When the Pb0.5Ca0.5ZrO3/PbTi0.75Zr0.25O3 heterojunction grown on Pb0.5Ca0.5ZrO3(001) is calculated with a dielectric-dependent hybrid + SOC (remark: this method failed a lab check: barrier for electrons), the CBO (PbTi0.75Zr0.25O3 relative to Pb0.5Ca0.5ZrO3) is -1.887 eV. We ran HSE06 + SOC on the MgSe0.125S0.875/Ga0.75Al0.25As heterojunction grown on Ga0.75Al0.25As(110) (remark: this method failed a lab check: barrier for electrons) and found that its CBO (Ga0.75Al0.25As relative to MgSe0.125S0.875) is -0.205 eV. When the CdTe0.375Se0.625/Mg0.6875Zn0.3125Te heterojunction grown on MgSe0.4375Te0.5625(001) is calculated with HSE06 + SOC, the CBO (Mg0.6875Zn0.3125Te relative to CdTe0.375Se0.625) is 1.264 eV, the VBO (CdTe0.375Se0.625 relative to Mg0.6875Zn0.3125Te) is 0.138 eV, the calculated Eg(CdSe0.625Te0.375) is 1.128 eV and the calculated Eg(Zn0.3125Mg0.6875Te) is 2.530 eV. When the β-AlGaO3/β-In0.5Al1.5O3 heterojunction grown on β-Ga2O3(001) is calculated with a dielectric-dependent hybrid + SOC, the CBO (β-In0.5Al1.5O3 relative to β-AlGaO3) is -0.080 eV, the calculated Eg(β-AlGaO3) is 6.044 eV and the calculated Eg(β-In0.5Al1.5O3) is 6.107 eV.